Formula, Symmetry, System, Method, Remark, Result
yttrium(III) selenide, Fddd, "Li_{i}, under the most favorable growth conditions for the defect", r2SCAN+rVV10 with HSE06 band edges, -, defect formation energy E^f for a mid-gap Fermi level -1.05 eV
Ir1 O6 Sc2(110), P42/mnm, "top layer O, then 2 O, from the bulk band edges", r²SCAN, -, ionization energy 6.76 eV
Ba3NiSb2O9, P63/mmc, "(10-10) surface, ending in half a plane of Ba2Ni2 over O", r2SCAN+U, -, E − E_VBM of occupied surface states 0.29 eV; empty surface state depth below EC 0.50 eV; direction-averaged surface stress (tensile positive) -0.5 N/m
Ba1 Mg1 O8 Si2 Sr2, P-3m1, K_{Ba}, r2SCAN with HSE06 band edges, further charges may be stable, unpaired electron number in the q = 0 state 1; unpaired electron number in the q = -1 state 0.00